Calculated properties

Formula & Symmetry & System & Theory & Remark & Fraction of the adsorbate-free film's ballistic conductance along the same lattice direction \\
\hline
orthorhombic TiSi2 & Fddd, no. 70 & free-standing 1.24 nm thick (111) film, with a the shortest axis and c the longest, 20 atomic layers, both faces Si-terminated and cut 0.28 Å above the next Si layer, with 4.4 H atoms/nm² adsorbed in an ordered layer on the top face, 300 K, current along [10-1] & DFT-r2SCAN & not checked against measurements; for the clean film: partly reconstructed from the ideal cut & 0.898 \\